| Formula | Space group | System | Theory | Remark | Result |
|---|---|---|---|---|---|
| Ba3Hg10In | C2/m | Ag substituting for Hg (10-fold site), 1 in 20 | DFT (PBEsol) | - | near-Fermi-level density of states (DOS, window half-width ≈ 0.4 eV) 0.503 states/eV per atom |
| Hf$_2$CuAs$_4$ | P-4m2 | substitutional zinc on the copper site, 1 in 4 | r2SCAN meta-GGA | doubtful | energy of substitution 0.22 eV |
| PdNb$_2$S$_6$ | C2/m | substitutional chlorine on the sulfur site (site 1 of 3), 1 in 18 | DFT-LDA | - | near-Fermi-level density of states (DOS, window half-width ≈ 0.4 eV) 0.193 states/eV per atom |
| HfNb$_2$Si$_2$ | - | slab model of the (100) surface, about 10 Å thick (on the ordered crystal's own axes), with Ta for the outermost Nb | mBEEF | - | calculated band gap 0.00 eV |
| Y4SbBi3 | P2/c | - | DFT (PBEsol) | - | bulk modulus B 61 GPa |
| CsNa$_2$H$_3$ | Immm | - | HSEsol | - | calculated minimum direct band gap 4.154 eV; harmonic mean of the directional hole effective masses 0.986 m0 |
| Ni$_6$MnFe$_5$ | Cm | - | MEAM (force field) | - | G$_H$ 63.64 GPa; Hill-averaged Young's modulus 170.2 GPa; highest zone-center phonon frequency of the computed cell 280.3 cm⁻¹; energy of mixing ΔE$_{mix}$ (reference states: NiFe and NiMn, both in space group P2/m) 0.835 meV per atom; Poisson's ratio from the Hill-averaged bulk and shear moduli 0.337; longitudinal wave velocity of the polycrystalline aggregate 5.610 km s⁻¹ |
| Ni$_2$In$_3$ | P-3m1 | substitutional tantalum on the indium site (6-fold site), 1 in 18 | HISS | - | near-Fermi-level density of states (DOS, window half-width ≈ 0.4 eV) 0.275 states/eV per atom |
| InGa$_2$Te$_3$ | - | neutral gallium-on-tellurium antisite defect (site 6 of 6) in a sheet, 36-atom cell | HSE03 | - | largest on-site spin moment 0.136 Bohr magnetons |
| YZnNiGe$_2$ | I-4m2 | substitutional lanthanum on the yttrium site, 1 in 5 | DFT (PBEsol) | - | energy of substitution -0.07 eV |
| Ca$_2$PtAs$_2$ | - | slab model of the (001) surface, about 10 Å thick (on the ordered crystal's own axes), with Sb for the outermost As | DFT-LDA | - | near-Fermi-level density of states (DOS, window half-width ≈ 0.2 eV) 0.517 states/eV per atom |
| PtPdNi2 | R-3m | (11-20) surface, 4.0 Å film | r2SCAN meta-GGA | - | work function 4.60 eV |